MoPt3 (space group I4/mmm, no. 139); r2SCAN+rVV10; volume 15 Å³ per atom
NiPdAg2O4 (space group P2/m, no. 10); BEEF-vdW; volume 13 Å³ per atom
GaBNP (space group P3m1, no. 156), under 4 GPa; PET-MAD-S 1.6 (machine-learned potential); volume 11 Å³ per atom
La2AgPt5Al4 (space group Cmmm, no. 65); PET-OMat-S (machine-learned potential); volume 19 Å³ per atom